formula, symmetry, method, ΔEf [eV/atom]
NpHI6, "C2/m, no. 12", r²SCAN+rVV10, -0.61